Computed values

With r²SCAN+rVV10, we obtain for the Cs2Rb2PdTe2Cl2 (110) surface (space group Cmmm) (another termination) a surface energy γ of 0.35 J/m^2.

Calculations on the Ba2ScGeO3 (001) surface (space group P4/nmm) with r²SCAN+rVV10 yield a surface energy γ of 0.70 J/m^2.

Calculations on the VRu5Ir2 (100) surface (space group Amm2) with r²SCAN yield a surface energy γ of 2.78 J/m^2.

Calculations on the (111) surface of MgHfIr2 (space group Fm-3m) with r²SCAN yield a surface energy γ of 2.65 J/m^2.

Calculations on the PdAlF6 (110) surface (space group P-1) with r²SCAN yield a surface energy γ of 0.57 J/m^2.

Calculations on the TaB (210) surface (space group Pnma) with r²SCAN yield a surface energy γ of 3.26 J/m^2.

With r²SCAN+rVV10, we obtain for the Ag4PbMg13In2Te20 (101) surface (space group P1) a surface energy γ of 0.43 J/m^2.

Calculations on the WFeIr2 (221) surface (space group Cmcm) with r²SCAN yield a surface energy γ of 2.87 J/m^2.

With r²SCAN, we obtain for the BiAsO3 (100) surface (space group P2/c) a surface energy γ of 0.15 J/m^2.

Calculations on the (110) surface of YbGaAlSe2S2 (space group P4) with r²SCAN yield a surface energy γ of 0.44 J/m^2.

Calculations on the NdGaN2 (211) surface (space group I-42d) with r²SCAN yield a surface energy γ of 1.43 J/m^2.

With r²SCAN, we obtain for the CuScS2 (10-11) surface (space group P3m1) (remark: may be polar) a surface energy γ of 0.55 J/m^2.